Compound	Space group	Case	Functional	Remark	Average DOS within approximately ±0.4 eV of the Fermi level [states/eV per atom]
Si7C	P-43m	-	GFN1-xTB (tight binding)	-	0.211
La4BiSb	I4mm	neutral Sb vacancy, 30-atom cell	PBE+D3(BJ)	-	1.200
Mg2Sn2As3 (magnesium tin arsenide)	R3m	neutral antisite Mg on the Sn sublattice (6-fold site), cell size N_atoms = 28	DFT-PBE	-	0.344
SnGe (tin germanide)	R-3m	-	PBEsol+D3	-	0.071
TiSnSe (titanium tin selenide)	P3m1	substitutional P on the Se site, 1 out of 9	DFT-PBEsol	-	0.619
NbWTe4 (niobium tungsten telluride)	P-6m2	neutral antisite W on the Nb sublattice, cell size N_atoms = 24	rev-vdW-DF2	doubtful	0.358
HfTiCO	R3m	substitutional Sn on the Ti site, 1 out of 7	r2SCAN+rVV10	-	0.312
MgPb2	P-6m2	-	DFT (LDA)	doubtful	0.377